Computed values

[RPBE] LuSi (Cmcm), jump of one host Si atom into a neighboring Si vacancy, 2.47 Å jump with fractional vector 0, 0.16, -0.5 (remark: not checked against measurements): migration barrier = 0.74 eV
[r2SCAN] copper (Fm-3m, No. 225), migration of a substitutional Ga impurity atom into a neighboring V_Cu, hop length 2.53 Å, hop vector (0, 0.5, 0.5) in units of the lattice vectors a, b, c (remark: not checked against measurements): migration barrier = 0.56 eV
[r2SCAN] Ru (P63/mmc), jump of one solute Pt atom into a neighboring Ru vacancy, 2.7 Å jump with fractional vector 1, 1, 0 (remark: not checked against measurements): migration barrier = 2.21 eV
[PBEsol] tantalum trialuminide (I4/mmm, No. 139), single Al self-diffusion hop by the vacancy mechanism, diffusion step of 2.71 Å between crystallographically equivalent Al sites, Wyckoff position 4d, displacement -0.5, -0.5, 0 in lattice coordinates, Strukturbericht D0_22 (remark: not checked against measurements): migration barrier = 0.57 eV